{"compound": "α-cristobalite SiO2(101) with a single-silanol density of 4.9 nm⁻²", "system": "band of the rock of CH2 bonded to two C (the higher in wavenumber of 2 such; one mode per cell) at the reacting site after the step Ru(chd)(CO)3 → Ru(chd)(CO)2* + CO (chd = 1,3-cyclohexadiene), 1.6 nm² supercell", "method": "rev-vdW-DF2", "remark": "such values missed their lab check in r2SCAN+rVV10; the product may have lower forms", "harmonic wavenumber [cm-1]": 1011}